Computed values

formula & space group & case & method & remark & result \\
\hline
Ca$_4$IrO$_6$ & R-3c & silver-on-calcium substitution (8-fold site), 1 of 16 replaced & r²SCAN & - & substitution energy E$_{sub}$ 6.23 eV \\
YAl & - & film with its surfaces parallel to the (001) planes, with a thickness of about 11 Å & GGA-PBEsol & - & length of lattice vector a 3.717 Å; unit-cell edge length b 11.57 Å; mean nearest-neighbour distance 2.890 Å; out-of-plane distance between the outermost atoms 8.959 Å \\
Zr$_2$PS$_2$ & R-3m & nitrogen-on-sulfur substitution, 1 of 14 replaced & r²SCAN+D3(BJ) & - & length of lattice vector a 3.670 Å; unit cell dimension c 26.70 Å; average bond length at the dopant site (3 nearest neighbors) 2.064 Å; ΔV/V (per-atom volumes) -0.148 % \\
ZnGeAs$_2$ & P-4m2 & bismuth-on-germanium substitution, 1 of 8 replaced & HSE & - & near-Fermi-level density of states (DOS, window half-width ≈ 0.4 eV) 0.094 states/eV per atom \\
BiGaO3 & Pmc21 & - & LDA & doubtful: it includes the strain energy of another functional's geometry & ΔH$_f$ -1.66 eV per atom \\
SnGe$_8$C(11-20) surface & R3m & t$_{film}$ = 3.9 Å & HSE & - & IP 4.54 eV \\
Mg$_5$Pd$_6$Sn(001) surface & P2/m & t$_{film}$ = 19.9 Å & vdW-DF3-opt1 & - & vacuum work function 4.32 eV \\
SnGeZrF$_8$ & Cm & - & rev-vdW-DF2 & - & average nearest-neighbor distance for germanium atoms 1.885 Å; average nearest-neighbor distance for tin atoms 2.235 Å \\